First-principles data

Within DFT (LDA), HfCuIn (space group P63mc) (remark: doubtful: it includes the strain energy of another functional's geometry) is found to have a formation energy from the elements of -0.2 eV/atom.
Within optPBE-vdW, TiPt4 (space group I4/m) is found to have a formation energy from the elements of -0.6 eV/atom.
Within SevenNet-l3i5 (machine-learned potential), GaAl4P2N3 (space group C2) is found to have a formation energy from the elements of -0.8 eV/atom.
CuHg2GaTeS3 (space group P1) was studied in DFT (LDA), where its formation energy from the elements equals -0.4 eV/atom.